1. Li7TaO6 in R3, Al substituting for Li (site 1 of 3), 1 in 14: PBEsol+SOC total spin magnetic moment of the cell 1.965 μ_B, largest local magnetic moment (spin contribution) 1.098 μ_B, largest orbital moment magnitude on any atom 0.279 μ_B
2. Ti3Au2In in P4/mmm, neutral In interstitial, 24-atom cell: GGA-PBEsol (remark: doubtful) total spin magnetic moment of the cell 2.989 μ_B
3. Mg2GaAl3O8 in R3m, N substituting for O (next to 3 Al and 1 Mg), 1 in 32: LDA total spin magnetic moment of the cell 1 μ_B, largest local magnetic moment (spin contribution) 0.716 μ_B
4. scheelite-type SrMoO4 in I41/a, Al substituting for Mo, 1 in 4: BEEF-vdW total spin magnetic moment of the cell 3 μ_B, largest local magnetic moment (spin contribution) 0.574 μ_B
5. indium tantalate in Pnc2, neutral tantalum-on-indium antisite, 24-atom cell: TASK total spin magnetic moment of the cell 2 μ_B, largest local magnetic moment (spin contribution) 0.859 μ_B
6. Ta$_2$Rh$_5$Ni in Pbam, iron substitutional on nickel, 1 in 4: HSE (remark: doubtful) total spin magnetic moment of the cell 8.422 μ_B
7. MgAuF$_5$ in P$\bar{1}$, neutral fluorine vacancy (site 2 of 3), 28-atom cell: WC total spin magnetic moment of the cell 1 μ_B, largest local magnetic moment (spin contribution) 0.603 μ_B
8. wurtzite-derived zinc silicon nitride, silver substitutional on zinc, 1 in 8: OFR2 total spin magnetic moment of the cell 0.999 μ_B, largest local magnetic moment (spin contribution) 0.253 μ_B
9. coesite (silica) in C2/c, zinc substitutional on silicon (site 1 of 2), 1 in 8: LDA total spin magnetic moment of the cell 2 μ_B, largest local magnetic moment (spin contribution) 0.287 μ_B
10. zinc-blende indium nitride, nickel substitutional on indium, 1 in 16: PBEsol+U total spin magnetic moment of the cell 2.927 μ_B, largest local magnetic moment (spin contribution) 1.819 μ_B
11. Zr2Sn3S7Se3 in P1, Nb substituting for Zr (next to 6 S), 1 in 4: r²SCAN+D3(BJ) total spin magnetic moment of the cell 1 μ_B, largest local magnetic moment (spin contribution) 0.466 μ_B
12. TiSn3SSe7 in P3m1, Sc substituting for Ti, 1 in 4: r²SCAN+rVV10 (remark: doubtful: the moment doesn't fit the electron count, so bands are partly filled on this k-mesh) total spin magnetic moment of the cell 0.556 μ_B, largest local magnetic moment (spin contribution) 0.057 μ_B